Calculated properties

hexagonal CaLaCu2 (space group P6_3/mmc) by DFT-r2SCAN → unscreened Drude ħω_p 3.63 eV, minimum unscreened ħω_p over polarizations 3.39 eV, lowest plasmon frequency 10.87 eV, −ε′/ε″ (633 nm) 0.56, opaque-surface solar absorptance α_sol 43 %, visible transmittance T_vis at a film thickness of 10 nm 41 %
tetragonal Y2Ir4CuP3 (space group P-4m2) by DFT-r2SCAN → unscreened Drude ħω_p 3.30 eV, minimum unscreened ħω_p over polarizations 2.29 eV, lowest plasmon frequency 19.67 eV, opaque-surface solar absorptance α_sol 50 %, visible transmittance T_vis at a film thickness of 10 nm 24 %, spectral width of the hyperbolic regime 0.00 eV
tetragonal Zr2TiPt (space group P4/mmm) by DFT-r2SCAN → unscreened Drude ħω_p 3.21 eV, minimum unscreened ħω_p over polarizations 3.13 eV, lowest plasmon frequency 15.30 eV, −ε′/ε″ (633 nm) 0.39, opaque-surface solar absorptance α_sol 39 %, visible transmittance T_vis at a film thickness of 10 nm 25 %
NbW8 (space group I4/mmm) by DFT-r2SCAN → unscreened Drude ħω_p 6.74 eV, minimum unscreened ħω_p over polarizations 6.62 eV, opaque-surface solar absorptance α_sol 38 %, visible transmittance T_vis at a film thickness of 10 nm 19 %, spectral width of the hyperbolic regime 0.00 eV, average imaginary part of the interband relative permittivity (800–2500 nm) 27